{"compound": "tetragonal La2Ta3NbRu6", "space_group": "I4mm", "method": "BEEF-vdW", "computed band-gap energy [eV]": 0.0}
{"compound": "Cd5S4Te", "space_group": "R3m", "method": "PET-MAD-S 1.6 (machine-learned potential)", "average volume per atom [Å³ per atom]": 27}